DFT results

With HISS, we obtain for a gallium dangling bond back-bonded to three arsenic atoms near the interface of Al2O3 with the (110) surface of In0.5Ga0.5As (1.2 Å into the In0.5Ga0.5As from interface 1, the upper (110) face of In0.5Ga0.5As against Al2O3, total charge -1, reaction: Ga-H + H in a bond of the channel → bare Ga + H2) (remark: one path at one site in one model; the atom ends bonded to another, not bare; the bonds that change differ from those named; not checked against measurements) an energy of the final state relative to the neutral dangling bond alone, H2 in the gas and an electron at the conduction edge of In0.5Ga0.5As of 0.42 eV.